Computed values

Within r²SCAN, Ni2TeSe (space group No. 8) is found to have a reflectivity (450 nm) of 51 %, a reflectivity (550 nm) of 59 %, a reflectivity (633 nm) of 65 % and a reflectivity (650 nm) of 65 %.

YPtGa6 (space group No. 123) was studied in r²SCAN, where its formation energy per atom equals -0.53 eV/atom.

Within r²SCAN+rVV10, Gd7CoI12 (space group P1) is found to have a 24 component of the elastic stiffness tensor in Voigt notation of 0.8 GPa, a 25 component of the elastic stiffness tensor in Voigt notation of 0.2 GPa, a 26 component of the elastic stiffness tensor in Voigt notation of 0.0 GPa, a 34 component of the elastic stiffness tensor in Voigt notation of -2.5 GPa, a 35 component of the elastic stiffness tensor in Voigt notation of -0.4 GPa and a 36 component of the elastic stiffness tensor in Voigt notation of 1.3 GPa.

Within r²SCAN, La2Ni7P4 (space group No. 31) is found to have a per-atom electron population of the occupied La(5d) states of 2.4, an occupied La 5d band center relative to the Fermi level of -3.07 eV, a per-atom electron population of the occupied La(4f) states of 0.2, an occupied La 4f band center relative to the Fermi level of -2.12 eV, a per-atom electron population of the occupied Ni(3d) states of 8.9 and an occupied Ni 3d band center relative to the Fermi level of -2.24 eV.

Within r²SCAN, Mg2Ru5AlB2 (space group P4/mbm) is found to have an EFG V_zz (Mg) of -0.45 ×10²¹ V/m², an electric field gradient asymmetry η at the magnesium nucleus of 0.27, a magnitude of the Mg quadrupole coupling constant of 2.14 MHz, a highest zero-field quadrupole resonance frequency of the Mg nuclei of 0.634 MHz, an EFG V_zz (Al) of 0.25 ×10²¹ V/m² and an electric field gradient asymmetry η at the aluminum nucleus of 0.00.

Rb3AgHg2Cl9 (space group No. 164) was studied in r²SCAN+rVV10, where its formation energy per atom equals -1.40 eV/atom.

C7H3AgN2O2S (space group No. 14) was studied in r²SCAN+rVV10 shifted to the HSE06 gap, where its n at 589 nm along the indicatrix axis 40° from the crystallographic c axis equals 1.66, its refractive index n at 33° from [100] (λ = 589 nm) equals 2.25 and its index of refraction along b at a wavelength of 589 nm equals 2.30.

Within r²SCAN+rVV10, trigonal hafnium molybdate (space group No. 163) is found to have a shear modulus of 19.4 GPa, an elastic modulus (E) of 49.2 GPa, a Poisson's coefficient ν of 0.27, a calculated density of 4.96 g/cc, a modulus of hydrostatic compression of 27.5 GPa and a universal elastic anisotropy index of 1.7.

Nb2Ru5Si (space group No. 55) was studied in r²SCAN, where its worst-axis ρ_0λ equals 24.4 ×10⁻¹⁶ Ω m².

weberite-type Ag2MgCrF7 (space group Imma) was studied in r²SCAN+U, where its hole effective mass along the c axis equals 5.5 m₀, its a-axis hole mass m_h,a equals 19 m₀ and its m_h* (∥ b) equals 24 m₀.

TaFe2Al5 (space group I4/mmm) was studied in r²SCAN, where its reflectivity (450 nm) equals 50 %, its reflectivity (550 nm) equals 52 %, its reflectivity (633 nm) equals 53 % and its reflectivity (650 nm) equals 52 %.

Within r²SCAN+rVV10, K2ScCrSe4 (space group No. 10) is found to have an electron effective mass along [010] of 0.63 m₀, a m_e* (20° from a*) of 1.1 m₀ and a conduction-band effective mass at 13° from [10−1] of 3.2 m₀.